With rev-vdW-DF2//r²SCAN+rVV10, we obtain for the reaction 1/2 O2(g) → O(surface) on initially bare Ge(100), with buckled dimers (p(2×2)), after adsorbing 0.8 O per nm² (1.28 nm² cell) (remark: r2SCAN+rVV10 missed its lab check on metals; a rebuilt layer, which a real surface needn't reach) a mean ΔE_rxn from zero up to this coverage of -2.45 eV.
Calculations on the reaction HF(g) → HF(surface, split or whole) on anatase TiO2(101) with 7.8 HF per nm² adsorbed on the clean surface (surface unit cell of 1.16 nm²) with r²SCAN+rVV10 (remark: not checked against measurements; a rebuilt layer, which a real surface needn't reach) yield a mean ΔE_rxn from zero up to this coverage of -1.27 eV and an incremental reaction energy, averaged from 5.2 per nm² up to this coverage of -1.00 eV.